Simulation summary

According to r2SCAN+rVV10, the MnGeTe3 homobilayer has a normal stiffness of 46.4 GPa/nm, a shear stiffness of 9.28 GPa/nm and a gap between the layers' outermost nuclei of 3.29 Å. According to r2SCAN+rVV10, the SnS2 homobilayer has a normal stiffness of 44.3 GPa/nm, a shear stiffness of 15.6 GPa/nm and a gap between the layers' outermost nuclei of 3.05 Å.